## ScF3(100) (6-fold coordinated site), ligand transfer F* + HCl → Cl* + HF, which hands Cl to a top Sc atom (originally bonded to 6 F), surface unit cell of 1.62 nm²
rev-vdW-DF2//r²SCAN+rVV10 results
remark: r2SCAN+rVV10 missed its lab check on barriers; a barrierless path may exist; a higher saddle may lie on the way; a lower path may exist
ΔE‡ relative to the adsorbed state: 0.04 eV
TS energy relative to separated reactants: -0.20 eV
backward barrier from the adsorbed product state: 0.71 eV

## amorphous oxide of In and Zn in the atomic ratio 1:1, O atom (bonded to 2 In and 2 Zn; 3.32 Å from the defect) at an O vacancy (charge 0; the missing O was bonded to 2 In and 2 Zn; nearest metals Zn at 1.7 Å, In at 1.8 Å, In at 2.1 Å, Zn at 2.3 Å and Zn at 3.0 Å)
HSE06 on r²SCAN geometries results
remark: such values missed their lab check; a learned potential made the glass
oxygen-17 quadrupolar coupling C_Q: -1.55 MHz

## HfSiO4 (I41/amd), Cu on Hf's site, charge -3, atom: O with 1 Si at 1.60 Å, 1 Hf at 2.11 Å and 1 Cu at 2.18 Å, 2.2 Å from the defect
HSE06 ΔSCF on r²SCAN geometries results
remark: such values missed their lab check
EB(O 1s) − EB(O 1s, perfect crystal): -1.85 eV

## gas-phase reaction BI2CH3 + HI → BI3 + CH4
ωB97X-D3(BJ) results
length of the new hydrogen–carbon bond in the second reaction product: 1.10 Å
Mayer bond order of the second product's new hydrogen–carbon bond: 1.00

## clean Ir(111), ordered monolayer of the thiol C12H23F3S (R-SH → RS* + ½ H2, R = 12,12,12-trifluorododecyl), 3.93 molecules per square nanometre, with 1 in the computational cell
rev-vdW-DF2 results
number of gauche defects in the tails: 0 per cell
mean number of adsorbate–substrate bonds: 2 per molecule
avg. bond length, adsorbate S to substrate Ir: 2.34 Å

## TiSi2 (Cmcm), Ti-site Al
RPBE on r²SCAN geometries results
remark: not checked against measurements
Al impurity formation energy, referenced to bulk Al and bulk Ti: 3.46 eV

## HfO2 (polar orthorhombic Pca2₁) doped with Sc on 6.25% of the cation sublattice and charge-balanced by vacancies on 1.56% of O sites, uniform switching through the tetragonal structure, (111) film, ε_biax = -2%, one quasirandom Hf30Sc2O63 cell
r²SCAN+rVV10 results
remark: the tetragonal structure is no minimum here, so the path may pass by others
cell volume per cation at the saddle point: 32.70 Å^3
calculated band gap Eg (at the transition state): 4.40 eV

## GaSb (F-43m), stretched equally in all directions within (110), thickness unconstrained
DFT (PBEsol) results
mean in-plane true stress σ∥ (biaxial ε = 0.8%): 0.87 GPa
mean in-plane true stress σ∥ (biaxial ε = 2%): 2.09 GPa
mean in-plane true stress σ∥ (biaxial ε = 4%): 3.88 GPa
mean in-plane true stress σ∥ (biaxial ε = 6%): 5.39 GPa
mean in-plane true stress σ∥ (biaxial ε = 8%): 6.56 GPa
mean in-plane true stress σ∥ (biaxial ε = 10%): 7.42 GPa

## Si0.5Ge0.5(100)-(2×1), with one H on each dimer atom, band of the antisymmetric C-H stretch of CH3 bonded to C (6 modes per cell) at the reacting site after the step Si-H* + Hf(NEtMe)4 → Si-Hf(NEtMe)3* + HNEtMe, 1.2 nm² cell
r²SCAN+rVV10 results
remark: not checked against measurements; one random arrangement of the alloy; the product may have lower forms
IR band intensity per simulation cell (electric field along the surface normal): 33 km/mol

## clean InP(110), band of the In-Cl stretch of Cl bonded to In (one mode per cell) at the reacting site after the step MoO2Cl2 → MoO2Cl* + Cl*, 1.5 nm² supercell
DFT (PBEsol) results
remark: not checked against measurements; the product may have lower forms
IR band intensity per simulation cell (electric field along the surface normal): 5.4 km/mol

## first intermediate in the aqueous cleavage of the Si-N bond of Si(SiH3)3-NHSiH3 (a cluster model of silicon-rich nitride) by F⁻, 3 further explicit waters, etchant at 1 mol/L, associative path; at this point: adduct
B3LYP-D4/C-PCM results
interatomic distance r(Si-N) for the bond to the departing group: 1.773 Å
silicon–fluorine distance in the new bond: 1.894 Å
angle between the newly formed bond and the leaving-group bond: 85 degrees

## Si2Cl6 adsorbed on bare GaAs(110), coverage 0.74 per nm², intact
r²SCAN+rVV10 results
remark: at best metastable, as a reacted form is lower in r2SCAN+rVV10
closest-contact distance between adsorbate Cl and surface Ga atoms not bonded to each other: 3.07 Å
largest Δd(Si-Si) on adsorption: 0.034 Å
largest change in Si–Cl bond distance upon adsorption: 0.020 Å

## α-phase Al2O3(0001) surface after hydroxylation, with an areal density of bridging OH of 15.3 nm⁻², reaction O-H* + O-Hf(OH)3* → (O)2Hf(OH)2* + H2O (condensation; following O-H* + HfCl4 → O-HfCl3* + HCl and then O-HfCl3* + H2O → O-HfCl2(OH)* + HCl and then O-HfCl2(OH)* + H2O → O-HfCl(OH)2* + HCl and then O-HfCl(OH)2* + H2O → O-Hf(OH)3* + HCl; the grafted Hf is bonded to one O and two OH of the surface), surface cell area 1.37 nm²
HSE06-D3(BJ)//r²SCAN+rVV10 results
remark: not checked against measurements
energy change of reaction to the separated products at the most favorable site identified: 1.02 eV

## α-cristobalite SiO2(101) with a single-silanol surface concentration of 4.9 × 10¹⁴ cm⁻², reaction O-WF5* + H2Se → O-WF4(SeH)* + HF (co-reactant's ligand exchange; following O-H* + WF6 → O-WF5* + HF; the grafted W is bonded to one O of the surface), 1.63 nm² surface cell
HSE06-D3(BJ)//r²SCAN+rVV10 with a ωB97M-V cluster correction results
remark: not checked against measurements
E_ads before reaction (negative = bound): -0.42 eV
net energy change from isolated reactants to isolated products: 0.69 eV
reaction energy ΔE from non-interacting reactants to adsorbed products, desorption not included: 0.24 eV
energy cost of releasing the product molecule from the surface into the gas phase: 0.45 eV

## β-Si3N4(10-10) with 4.5 NH2 and 4.5 NH per nm², etch step (*N)2SiF2 + HF(g) + H2O(g) → (*N)SiF3 + *NH + H2O(g) (HF breaking the Si-N back bond, with H2O as the proton's relay; once the site has reacted with 1 HF), 1.32 nm² cell
rev-vdW-DF2//r²SCAN+rVV10 results
remark: not checked against measurements; other bonds change too
reaction energy E_rxn (separated reactants to separated products, best of the sites sampled): -1.06 eV

## gas-phase abstraction Rh(MeCp)(chd) + Cl → Rh(cyclo[CH2CHCHCHCHCH])(MeCp) + HCl, chd: 1,3-cyclohexadiene
ωB97M-V//ωB97X-D3(BJ) results
Eckart tunneling coefficient of the highest-lying transition state at 100 °C: 1
Eckart tunneling coefficient of the highest-lying transition state at 200 °C: 1
Eckart tunneling coefficient of the highest-lying transition state at 300 °C: 1
Eckart tunneling coefficient of the highest-lying transition state at 400 °C: 1

## hydroxylated m-HfO2(-111) (2.3 terminal OH and 2.3 μ-OH per nm²), band of the Hf-O stretch of O bonded to Hf and Mo (mixed with the antisymmetric Hf-O stretch of O bonded to three Hf and Mo; Mo-O stretch of O bonded to three Hf and Mo; one mode per cell) at the reacting site after the step O-H* + MoO2Cl2 → O-MoO2Cl* + HCl, 1.3 nm² supercell
rev-vdW-DF2 results
remark: not checked against measurements; the product may have lower forms
IR band intensity per simulation cell (electric field along the surface normal): 6.7 km/mol

## reaction 9 Mo2N(s) + (CH3)3CNH2(g) → 4 Mo2C(s) + 10 MoN(s) + 11/2 H2(g)
RPBE//rev-vdW-DF2 results
remark: not checked against measurements
reaction energy without zero-point or thermal corrections: 0.55 eV
free energy of reaction, ΔGr, at 200 °C and a partial pressure of 1 bar for each gas: -2.53 eV
free energy of reaction, ΔGr, at 300 °C and a partial pressure of 1 bar for each gas: -2.92 eV
free energy of reaction, ΔGr, at 400 °C and a partial pressure of 1 bar for each gas: -3.31 eV

## Ru2Al3 (I4/mmm), vacancy-assisted Be migration, substituting for Ru, as a complex with a vacant Ru site
r2SCAN meta-GGA results
magnetic moment of Be at the transition state: 0 μB
relaxation volume at the saddle point: 4.3 Å^3
shortest Be–Al separation in the transition-state geometry: 2.10 Å
shortest Be–Ru separation in the transition-state geometry: 2.63 Å

## amorphous Ga-Zn oxide (Ga:Zn = 2:1), O atom (bonded to 3 Ga; 3.51 Å from the defect) at interstitial H (charge +1; as a hydroxyl; nearest metals Ga at 2.4 Å, Zn at 2.5 Å, Zn at 2.6 Å, Ga at 2.8 Å and Ga at 3.1 Å)
r2SCAN meta-GGA results
remark: not checked against measurements; a learned potential made the glass; without the cell's charged background, about 0.2 eV higher per unit of positive charge; with the core hole its sign may differ
O 1s binding energy shift in the initial-state approximation, relative to the O mean in the pristine film: 0.41 eV
initial-state O 1s core-level shift (CLS) from the same atom's binding energy in the pristine structure: 0.03 eV

## HCOOH(ads) → COOH(ads) + H(ads) on Ru(10-15) at an O precoverage of 8.9 nm⁻², 1.35 nm² surface supercell
rev-vdW-DF2 results
remark: not checked against measurements; the search may have missed a lower arrangement of the layer
surface reaction energy ΔE, each adsorbate in its own cell: 0.32 eV

## clean InN(10-10) surface, reaction Al(CH3)3(g) → Al(CH3)2* + CH3* (dissociative adsorption; Al(CH3)2 goes to the N atom and CH3 to the In atom) at two top atoms that face each other across a trough (bare In and bare N), surface cell area 1.61 nm²
RPBE//r²SCAN+rVV10 results
remark: not checked against measurements
reactant adsorption energy (negative if bound): -1.07 eV
reaction energy from separated reactants to product: -1.19 eV

## bare Pt(111), C atom (in C2H6In; bonded to 3 H and In; one of 2 alike) of the adsorbed product of the step InMe3 → InMe2* + Me*, coverage 0.94 per nm²
r²SCAN+rVV10 results
remark: the program warned about the relaxation's electronic state; the product may have lower forms
internuclear distance of the carbon-hydrogen bond: 1.09 Å
internuclear distance of the carbon-indium bond: 2.18 Å
vertical distance above the highest heavy atom of the adsorbate-free surface: 3.4 Å

## amorphous phase of In-Ga-Zn-O with 2:1:2 cation stoichiometry, In atom (bonded to 5 O; to 6 O without the defect; 2.48 Å from the defect) at an O vacancy (charge +2; the missing O was bonded to 3 In; nearest metals In at 2.3 Å, In at 2.4 Å, In at 2.5 Å, Zn at 3.2 Å and In at 3.4 Å)
HSE06 on r²SCAN geometries results
remark: such values missed their lab check, which had only other elements; a learned potential made the glass; includes a lasting rearrangement of the glass; the sign means little, as η is near 1
¹¹⁵In C_Q: 196 MHz

## near-interface As vacancy in Al2O3/In0.5Ga0.5As(110), d = 5.0 Å from interface 1 on the In0.5Ga0.5As side, upper In0.5Ga0.5As (110) face contacting Al2O3, 2×Ga + 2×In coordination
TASK results
remark: one site in one model; shallow levels aren't counted; includes a wider rearrangement of the stack
stable charge state at the VBM of In0.5Ga0.5As: 1 e
stable charge state at the CBM of In0.5Ga0.5As: -1 e

## dissociation of adsorbed CHCH2NH2 into adsorbed CCH2NH2 and H on the Co/Si-terminated CoSi2(110) surface
optB88-vdW//rev-vdW-DF2 results
remark: the same calculation in rev-vdW-DF2 missed its lab check; a much lower path may exist
activation energy (Ea) relative to the adsorbed reactant state: 1.49 eV

## SiH2CH3* on CH3-precovered Ni-terminated δ-Ni2Si(100) (cell axes ordered b < a < c, 7.6 CH3 per nm²), 1.05 nm² surface supercell
RPBE//rev-vdW-DF2 results
remark: the same calculation in rev-vdW-DF2 missed its lab check on clean surfaces; the surface itself rearranges; the layer rearranges into a higher form than its reference, and a lower one may exist; the search may have missed a lower arrangement of the layer
ΔEf (vs. CH4(g), SiH4(g), H2(g)): 1.47 eV
change in adsorption energy relative to the clean surface (positive = weaker binding): 2.41 eV

## amorphous Ga-Zn oxide (Ga:Zn = 1:2), O atom (bonded to 1 Ga and 3 Zn; 3.88 Å from the defect) at an O vacancy holding two H (charge +2; as one H on metal and a hydroxyl; the missing O was bonded to 2 Ga and 1 Zn; nearest metals Ga at 1.9 Å, Ga at 1.9 Å, Ga at 2.9 Å, Zn at 3.0 Å and Zn at 3.3 Å)
r2SCAN meta-GGA results
remark: not checked against measurements; a learned potential made the glass; without the cell's charged background, about 0.2 eV higher per unit of positive charge; with the core hole its sign may differ
O 1s binding energy shift in the initial-state approximation, relative to the O mean in the pristine film: 0.50 eV
initial-state O 1s core-level shift (CLS) from the same atom's binding energy in the pristine structure: 0.31 eV

## Si dangling bond (backed by three Si) with added CH3 near the HfO2/Si(001) interface, 0.6 Å inside the Si from interface 1, where its top (001) surface meets HfO2
HISS results
remark: one site in one model; a nearby site is lower; a lower state of another sort isn't counted; the site was built around H, so may be tight; a lower structure may be missing; its depth differs with its charge; not checked against measurements
binding energy of CH3 (positive for bound) referenced to the free CH3 radical, EF at the valence-band maximum of Si: 1.91 eV

## diffusion of the pair of substitutional Mg and a vacancy on Si sites along the (112)[1-10] symmetric tilt grain boundary in C11b WSi2
RPBE results
remark: not checked against measurements
defect formation energy at the boundary minus that of the same defect in bulk WSi2: -1.94 eV

## gaseous InH2Ph, name: dihydrido(phenyl)indium
binary-encounter-Bethe (BEB) theory on G0W0 levels//ωB97X-D3(BJ) results
remark: not checked against measurements
Maxwellian electron-impact ionization rate coefficient at Te = 2 eV: 7.4e-16 m³/s
Maxwellian electron-impact ionization rate coefficient at Te = 3 eV: 5.3e-15 m³/s
Maxwellian electron-impact ionization rate coefficient at Te = 5 eV: 3.1e-14 m³/s
Maxwellian electron-impact ionization rate coefficient at Te = 10 eV: 1.5e-13 m³/s

## gaseous AlCl2(iPr-amd), name: dichloro(N,N'-diisopropylacetamidinato)aluminium
r²SCAN-D4//ωB97X-D3(BJ) results
remark: not checked against measurements; the ion is at best metastable; a dipole-bound anion wouldn't show in this basis
EA_adiab: 0.07 eV